When an oxygen-on-nitrogen substitution (ON) (next to 6 Nb) in hexagonal HfTa₂Nb₃N₆ (#187) (1 in 24) is calculated with r²SCAN, the lattice constant a is 2.983 Å, the lattice constant c is 16.80 Å, the mean distance from the doped site to its 6 nearest neighbours is 2.251 Å and the change in volume per atom is 0.161 %.

We ran TM on In substituting for Ge in Ti2Ge (I4/mcm) (1 in 8) and found that its density of states within about 0.4 eV of the Fermi level is 0.726 states/eV per atom.

When the (001) surface of MoAl (Fd-3m) (7.7 Å film) is calculated with HSE (remark: doubtful: it includes the strain energy of another functional's geometry), the surface energy is 2.64 J/m2.

When the orthorhombic Sc₂Ru₃Al (100) surface (#65) (6.5 Å film) is calculated with r²SCAN, the surface energy is 2.20 J/m2.

We ran r²SCAN on the cubic Ba₂GaSn₆ (110) surface (#225) (14.4 Å film) and found that its mean distance to the nearest neighbour is 3.094 Å, its distance between the film's outermost nuclei is 13.69 Å and its shortest distance between two atoms is 2.881 Å.

When the (100) surface of BaZnO2 (Pnma) (11.9 Å film) is calculated with PBEsol+D3(BJ), the computed smallest direct gap is 1.831 eV.

When a neutral copper monovacancy (VCu) in tetragonal Ti₂Ir₂CoCuAl₂ (#115) (32-atom cell, from the pure elements) is calculated with PET-OMat-S (machine-learned potential), the formation energy is 0.31 eV.

When Nb3MoCo8 (P3m1) is calculated with PBEsol+DMFT, the largest lasting moment of a d shell in the paramagnet is 0.438 μB and the largest instantaneous moment of a d shell is 1.827 μB.